Calculated properties

When sulvanite-type VCu$_3$Se$_4$ (initially P-43m) is calculated with PBEsol, the volume per atom is 21 Å³/atom.
We ran r2SCAN on HgCu$_2$GeS$_3$Se [Cm, no. 8] (remark: doubtful: the gap is so narrow that the bands may be inverted) and found that its CBM effective mass is 0.06 m_e.
We ran r2SCAN on FeBaSO$_6$ [P312, no. 149] and found that its net magnetization is 0.2 μ_B/atom.
We ran PBEsol on Ge$_2$Zn$_2$S$_3$Te [Cm, no. 8] and found that its average Zn-site bond length (6 nearest neighbors) is 2.784 angstrom.
When CrTa2Se4 [C2/m] is calculated with BEEF-vdW (remark: doubtful: it includes the strain energy of another functional's geometry), the ΔH$_f$ is -0.6 eV atom⁻¹.
We ran MS-PBEl on Al$_2$Cd$_2$O$_4$Se [P-3m1, no. 164] and found that its density of states within about 0.2 eV of the Fermi energy is 0.077 states/eV per atom.
We ran PBE0 on CsSe3 [P-1] (+1.6% uniaxial strain along [001]) and found that its calculated E$_g$ (direct) is 2.535 eV.
When CrTi$_2$CN$_2$ [Fmm2, no. 42] (pressurized to 8 GPa) is calculated with OFR2, the density of states within about 0.4 eV of the Fermi energy is 0.279 states/eV per atom and the maximum local spin moment is 2.258 μ_B.